DFT results

Within DFT-HSE06, AgHI2 (space group I4/mcm) is found to have a calculated band gap of 2.01 eV.
tetragonal hafnium germanide (Hf2Ge) (space group #140) (-3% equibiaxial strain in (001)) was studied in rev-vdW-DF2, where its density of states within about 0.2 eV of the Fermi level equals 0.512 states/eV per atom, its energy relative to the unstrained cell equals 32.62 meV/atom and its mean in-plane stress, positive in tension equals -8.636 GPa.
tetragonal Ta-Au-Mg compound Ta2AuMg (space group #123) was studied in DFT-r2SCAN, where its formation energy equals 0.18 eV per atom.
Pt7Ni (space group Fm-3m) (+1% biaxial strain in the (001) plane) was studied in MEAM (force field), where its volume equals 14.7 Å³ per atom.